DFT results

## nickel disilicide (space group I4/mmm), Al at the Ni position (AlNi), -0.75% (001) epitaxial strain, dopant fraction 1/8
WC results
density of states within about 0.4 eV of the Fermi level: 0.307 states/eV per atom

## fluorite-type PtAl2 (space group Fm-3m), Cd substituting for Al, 1 in 16
r²SCAN results
density of states within about 0.4 eV of the Fermi level: 0.368 states/eV per atom

## HfMnAs2 (space group P-3m1)
r²SCAN results
density of states within about 0.4 eV of the Fermi level: 0.328 states/eV per atom
spin polarisation near the Fermi level: 2.53 %
largest spin moment on one atom: 4.125 μB

## TiZrHfN2 (space group Cm)
PBEsol results
density of states within about 0.4 eV of the Fermi level: 0.455 states/eV per atom
energy of mixing from Zr2TiN2 and Hf2TiN2 in the C2/m structure: 1.968 meV/atom